{"compound": "InGa3Sb4", "space_group": "Amm2", "method": "PBEsol+D3", "incompressibility [GPa]": 52}
{"compound": "β-Sn3N4", "system": "(0001) facet, 6.9 Å film", "method": "HSE06", "calculated minimum direct band gap [eV]": 0.960, "experiment": "bulk Sn3N4 (γ, spinel, Fd-3m): band gap = 1.55 eV"}